DFT results

N on O's site next to interstitial H in Si2N2O (Cmc21) (charge -1, spin 1/2, about Cs symmetry, nucleus: Si with 1 O at 1.63 Å and 3 N at 1.71 to 1.73 Å, 3.02 Å from the atom with the most spin, mean of 2 alike) was studied in r²SCAN on HSE06 geometries (remark: this charge is never the stable one), where its net spin on the atom (in its Voronoi cell) equals 0.016 electrons. Ca-substituted polar orthorhombic ZrO2 with Ca on 3.12% of cation sites and 1.56% of the O sites vacant to compensate it ((001) film at -3% biaxial strain, one quasi-random Zr31CaO63 cell, lowest unconstrained path found for polarization reversal in 32 formula units) was studied in HSE06 on r²SCAN+rVV10 geometries, where its calculated band gap (at the transition state) equals 5.14 eV.